DFT results

| Compound | Symmetry | Case | Functional | Result | experiment |
|---|---|---|---|---|---|
| VMoTa<sub>2</sub>S<sub>8</sub> | Pmm2, orthorhombic | - | r2SCAN+D3(BJ) | formation energy -1.2 eV/atom | - |
| AuCaBaAs | F-43m, cubic | - | TM | calculated band gap 0.5 eV | - |
| Fr<sub>6</sub>H<sub>2</sub>BrCl<sub>3</sub> | Cm, monoclinic | - | GGA-PBEsol | formation energy -1.3 eV/atom | - |
| SrIn<sub>2</sub>O<sub>4</sub> (strontium indium oxide) | Pnma, orthorhombic | (010)-plane biaxial strain: -1% | M05 | calculated smallest direct gap 4.548 eV | unstrained SrIn2O4 (tunnel structure, Pnma): band gap 3.6 eV |